freestanding (100)-oriented antipolar Pbca HfO<sub>2</sub> thin film with a thickness of 6 cation layers, 1 adsorbed H<sub>2</sub>O per face per 26 Å² surface unit cell, indices based on a 10.0 × 5.2 × 5.0 Å unit cell by HSE06 on r²SCAN+rVV10 geometries (remark: not checked against measurements; sensitive to the arrangement of H; the k-mesh can miss a band edge) → electron affinity (from the bulk band edge, mean of both faces) 1.78 eV
vacuum-separated ZrO<sub>2</sub> (101) slab containing 5 cation planes and constructed from the tetragonal structure (space group P42/nmc), indices based on a 3.6 × 3.6 × 5.2 Å unit cell, +1.5% in-plane biaxial strain, no adsorbates by one-shot HSE06 on r²SCAN+rVV10 orbitals and geometries (remark: not checked against measurements; it may have no barrier to the lower form; only metastable; the k-mesh can miss a band edge) → electron affinity (from the bulk band edge, mean of both faces) 2.44 eV
vacuum-separated Hf<sub>0.5</sub>Zr<sub>0.5</sub>O<sub>2</sub> (112) slab containing 12 cation planes and constructed from the tetragonal structure (space group P42/nmc), indices based on a 3.6 × 3.6 × 5.2 Å unit cell, layered Hf/Zr ordering, bare surfaces by one-shot HSE06 on r²SCAN+rVV10 orbitals and geometries (remark: not checked against measurements; it may have no barrier to the lower form; only metastable; the k-mesh can miss a band edge) → electron affinity (from the bulk band edge, mean of both faces) 1.93 eV